Simulation summary

Calculations on Rb₆SnI₈ (No. 148) with r2SCAN+rVV10 yield a crystallographic density Dx of 3.95 g/cm³, an energy relative to competing phases of 25 meV per atom and a cohesive energy Ec of 2.80 eV/atom.